r2SCAN+U predicts that Mn3Sb2O6 [P1] has a volume of 17.3 Å³/atom.

r2SCAN+rVV10 predicts that hexagonal K2BaP6 [P6/mmm] has a volume of 29.0 Å³/atom.

DFT-HSE06 predicts that tetragonal BiTh2O2 [I4/mmm] has a volume of 20.9 Å³/atom.

DFT-PBE gives HfAl3C3 [P63/mmc] a volume of 11.7 Å³/atom.

DFT-HSE06 gives trigonal Lu3ZnGa3Si2O14 [P321] a volume of 11.6 Å³/atom.

DFT-r2SCAN predicts that tetragonal CaMnPb [P4/nmm] has a volume of 26.0 Å³/atom.

DFT-r2SCAN gives cubic Ta6Ni8Os8Si7 [Fm-3m] a volume of 13.2 Å³/atom.

DFT-HSE06 predicts that rhombohedral TlCaF3 [R3m] has a volume of 18.2 Å³/atom.